Calculated properties

[r2SCAN] Sc8ThN9 (space group P-3m1): volume = 12.0 Å³ per atom